DFT results

ThU$_{8}$O$_{18}$ (P-1, triclinic); r²SCAN+U; average Bader volume of Th: 17.0 Å^3; average Bader volume of U: 16.2 Å^3; average Bader volume of O: 12.6 Å^3
LaZn$_{2}$AlSi (Imm2, orthorhombic); DFT (r2SCAN); average Bader volume of La: 22.4 Å^3; average Bader volume of Zn: 18.2 Å^3; average Bader volume of Al: 11.7 Å^3; average Bader volume of Si: 24.8 Å^3
YPt2In (P21/m); DFT (r2SCAN); average Bader volume of Y: 14.7 Å^3; average Bader volume of Pt: 24.2 Å^3; average Bader volume of In: 17.6 Å^3
NbMnNi4 (C2/m); DFT (r2SCAN); average Bader volume of Nb: 12.6 Å^3; average Bader volume of Mn: 10.8 Å^3; average Bader volume of Ni: 12.3 Å^3